Simulation summary

At the PBEsol on HSE06 geometries level, a Pt interstitial defect in zincblende GaAs in No. 216 (charge +1, spin 1/2, about C1 symmetry, nucleus: As with 4 Ga at 2.46 to 2.54 Å and 1 Pt at 2.62 Å, 4.28 Å from the atom with the most spin) shows a ⁷⁵As nuclear quadrupole coupling constant of 59.8 MHz and a spin density integrated over the atom's Voronoi cell of 0.041 electrons.